DFT results

HSE predicts that a film with its surfaces parallel to the (110) planes of InAuMg (thickness ≈ 9 Å) has a computed bandgap of 0.00 eV.
r2SCAN+rVV10 predicts that the (101) surface of Sn5GaMg4 (P4/mmm) (slab thickness = 9.9 Å) has a computed bandgap of 0.00 eV.
HSE predicts that the (110) surface of Ga4SiO8 (C2/m) (slab thickness = 8.5 Å) has a computed bandgap of 3.93 eV.
HSEsol gives the (010) surface of CdCu2SiSe3Te (Cm) (slab thickness = 12.3 Å) a computed bandgap of 1.97 eV.
HSE gives GaAuTi4C2 (P-6m2) a computed bandgap of 0.00 eV.
GGA-PBEsol gives GaZnNS (Pmc21) a computed bandgap of 0.99 eV.
When Rb2Te (phase not stated) is measured, the band gap is 3.3 eV. HSE gives anti-PbCl2-type rubidium telluride a computed bandgap of 2.50 eV.
SOGGA gives NiMoNb3Ti (I4/mmm) a computed bandgap of 0.00 eV.
HSE predicts that Tl2YNaCl6 (R-3) has a computed bandgap of 5.31 eV.
HSE predicts that the (010) surface of Sn3HgSbP (P21/m) (slab thickness = 6.0 Å) has a computed bandgap of 0.00 eV.
HSE gives the (100) surface of GaInAuCa (C2/m) (slab thickness = 15.6 Å) a computed bandgap of 0.00 eV.
HISS predicts that the (010) surface of Ge5S2SeTe2 (Cm) (slab thickness = 5.9 Å) has a computed bandgap of 0.56 eV.
HISS predicts that W5V2 (C2/m) has a computed bandgap of 0.00 eV.
GGA-PBEsol predicts that the (100) surface of Sn5AgSb4 (I4/mmm) (slab thickness = 9.0 Å) has a computed bandgap of 0.00 eV.
HSE gives Ru3Nb2Ti (P-3m1) a computed bandgap of 0.00 eV.
HSE predicts that the (110) surface of AlAuTi (F-43m) (slab thickness = 12.8 Å) has a computed bandgap of 0.19 eV.
HISS predicts that the (110) surface of Ga3PdIr2 (P4/mmm) (slab thickness = 6.2 Å) has a computed bandgap of 0.00 eV.
HISS gives the (100) surface of AuZr8 (I4/mmm) (slab thickness = 14.3 Å) a computed bandgap of 0.00 eV.
HSE gives the (110) surface of ZnAgYLa (P4mm) (slab thickness = 5.1 Å) a computed bandgap of 0.00 eV.
GGA-PBEsol gives the (001) surface of CaMg4Pd2 (P42/mnm) (8.8 Å film) a computed bandgap of 0.00 eV.
GGA-PBEsol predicts that Ca2Ni3O8 (C2/m) has a computed bandgap of 0.53 eV.
optB86b-vdW predicts that Al4Cu4Pt2IrCoZr4 (I-42m) has a computed bandgap of 0.00 eV.
HSE12 predicts that the (100) surface of SnZrS4 (P21) (slab thickness = 12.5 Å) has a computed bandgap of 1.63 eV.
r²SCAN gives the (11-20) surface of In2CaGe2 (P-3m1) (slab thickness = 4.4 Å) a computed bandgap of 0.56 eV.